First-principles data

Formula & Case & Functional & Bader charge of the Pd atom in charge state 0 [e] \\
\hline
galena (PbS) & Pd interstitial (Pd_{i}) & r2SCAN+rVV10 & -0.12 \\